First-principles data

crystal; system; method; remark; G(products) − G(reactants) at 25 °C [kJ/mol]; change in electronic energy on reaction [kJ/mol]
the aqueous reaction [PH(O)2(OCH2CH3)]⁻ + H2O → CH3CH2OH + [PH(O)2(OH)]⁻; undissociated molecules at 1 mol/L in pure water, no explicit solvent; ωB97M-V/SMD//B3LYP-D4; checked against only a few measurements; -3.5; 8.6